{"formula": "wurtz-stannite CdCu₂SiS₄", "xc": "a calculation of effective masses (r2SCAN on HSE06's structure, without spin-orbit coupling)", "mean hole effective mass mh* [m_0]": 1.24, "electron density-of-states effective mass [m_0]": 0.24, "electron effective mass in the lightest direction [m_0]": 0.21, "largest principal value of the conduction-band effective mass tensor [m_0]": 0.30, "energy of the next band above the CBM at the same k-point, relative to the CBM [eV]": 0.74, "hole DOS mass [m_0]": 1.45}
{"formula": "zircon-type ScAsO4", "sg": "I41/amd", "xc": "a calculation of effective masses (r2SCAN on HSE06's structure, without spin-orbit coupling)", "mean hole effective mass mh* [m_0]": 2.71, "electron density-of-states effective mass [m_0]": 0.59, "electron effective mass in the lightest direction [m_0]": 0.59, "largest principal value of the conduction-band effective mass tensor [m_0]": 0.63, "energy of the next band above the CBM at the same k-point, relative to the CBM [eV]": 0.88, "hole DOS mass [m_0]": 4.11}
{"formula": "YTl₂SbS₄", "sg": "R3̄m, no. 166", "xc": "r2SCAN, averaged at 300 K", "mean hole effective mass mh* [m_0]": 0.37}
{"formula": "ThBa₂PoO₆", "sg": "R3̄, no. 148", "xc": "r2SCAN, averaged at 300 K", "mean hole effective mass mh* [m_0]": 0.65}
{"formula": "PtK₂H₆", "sg": "Fm3̄m, no. 225", "xc": "r2SCAN, averaged at 300 K", "mean hole effective mass mh* [m_0]": 4.23}
{"formula": "ThGeTe4", "sg": "Cmc21", "xc": "r2SCAN+D4, averaged at 300 K", "mean hole effective mass mh* [m_0]": 1.19}
{"formula": "Ga₄Mg₃Se₉", "sg": "P3̄m1, no. 164", "xc": "r2SCAN+rVV10, averaged at 300 K", "mean hole effective mass mh* [m_0]": 2.28}
{"formula": "CuSe₂Cl", "sg": "P2₁/c, no. 14", "xc": "r2SCAN+D4, averaged at 300 K", "mean hole effective mass mh* [m_0]": 1.67}
{"formula": "Sc₂MgO₄", "sg": "Pnma, no. 62", "xc": "r2SCAN, averaged at 300 K", "mean hole effective mass mh* [m_0]": 2.34}
{"formula": "Cu₂Lu₂SeS₃", "sg": "P3m1, no. 156", "xc": "r2SCAN, averaged at 300 K", "mean hole effective mass mh* [m_0]": 0.57}
{"formula": "AcZn3N3", "sg": "R-3", "xc": "a calculation of effective masses (r2SCAN on HSE06's structure, without spin-orbit coupling)", "mean hole effective mass mh* [m_0]": 1.42, "electron density-of-states effective mass [m_0]": 0.18, "electron effective mass in the lightest direction [m_0]": 0.18, "largest principal value of the conduction-band effective mass tensor [m_0]": 0.19, "energy of the next band above the CBM at the same k-point, relative to the CBM [eV]": 2.19, "hole DOS mass [m_0]": 5.12}
{"formula": "Mn₂MgSb₂", "sg": "P3̄m1, no. 164", "xc": "r2SCAN, averaged at 300 K", "mean hole effective mass mh* [m_0]": 0.80}
{"formula": "NaGeP", "sg": "R3m", "xc": "r2SCAN, averaged at 300 K", "mean hole effective mass mh* [m_0]": 0.468}
{"formula": "CuSbTe₂", "sg": "P6₃mc, no. 186", "xc": "a calculation of effective masses (r2SCAN on HSE06's structure, without spin-orbit coupling)", "mean hole effective mass mh* [m_0]": 0.648, "electron density-of-states effective mass [m_0]": 0.517, "electron effective mass in the lightest direction [m_0]": 0.12, "largest principal value of the conduction-band effective mass tensor [m_0]": 0.27, "energy of the next band above the CBM at the same k-point, relative to the CBM [eV]": 0.75, "hole DOS mass [m_0]": 3.546}
{"formula": "Li2SnO3", "sg": "C2/m", "xc": "a calculation of effective masses (r2SCAN on HSE06's structure, without spin-orbit coupling)", "mean hole effective mass mh* [m_0]": 2.53, "electron density-of-states effective mass [m_0]": 0.45, "electron effective mass in the lightest direction [m_0]": 0.43, "largest principal value of the conduction-band effective mass tensor [m_0]": 0.53, "energy of the next band above the CBM at the same k-point, relative to the CBM [eV]": 3.11, "hole DOS mass [m_0]": 11.79}
{"formula": "HfGeO₄", "sg": "I4₁/amd, no. 141", "xc": "a calculation of effective masses (r2SCAN on HSE06's structure, without spin-orbit coupling)", "mean hole effective mass mh* [m_0]": 2.63, "electron density-of-states effective mass [m_0]": 0.49, "electron effective mass in the lightest direction [m_0]": 0.40, "largest principal value of the conduction-band effective mass tensor [m_0]": 0.56, "energy of the next band above the CBM at the same k-point, relative to the CBM [eV]": 1.41, "hole DOS mass [m_0]": 4.25}
{"formula": "alpha-GeSe", "xc": "r2SCAN, averaged at 300 K", "mean hole effective mass mh* [m_0]": 0.38}
{"formula": "Mg2Sn(CN2)N2", "sg": "I-4m2", "xc": "a calculation of effective masses (r2SCAN on HSE06's structure, without spin-orbit coupling)", "mean hole effective mass mh* [m_0]": 1.82, "electron density-of-states effective mass [m_0]": 0.51, "electron effective mass in the lightest direction [m_0]": 0.36, "largest principal value of the conduction-band effective mass tensor [m_0]": 1.14, "energy of the next band above the CBM at the same k-point, relative to the CBM [eV]": 1.31, "hole DOS mass [m_0]": 6.15}
{"formula": "BiBr3", "sg": "Pnnm", "xc": "r2SCAN+D4, averaged at 300 K", "mean hole effective mass mh* [m_0]": 1.31}
{"formula": "Ge₃Te₂Se", "sg": "P3m1, no. 156", "xc": "r2SCAN+D4, averaged at 300 K", "mean hole effective mass mh* [m_0]": 0.35}
{"formula": "PbCN₂", "sg": "C2/m, no. 12", "xc": "r2SCAN, averaged at 300 K", "mean hole effective mass mh* [m_0]": 0.88}
{"formula": "Ag₂Ca₃LiP₃", "sg": "Amm2, no. 38", "xc": "r2SCAN, averaged at 300 K", "mean hole effective mass mh* [m_0]": 0.27}
{"formula": "CdMgO₂", "sg": "R3̄m, no. 166", "xc": "r2SCAN, averaged at 300 K", "mean hole effective mass mh* [m_0]": 1.34}
{"formula": "AuI", "sg": "P4₂/ncm, no. 138", "xc": "r2SCAN+rVV10, averaged at 300 K", "mean hole effective mass mh* [m_0]": 0.60}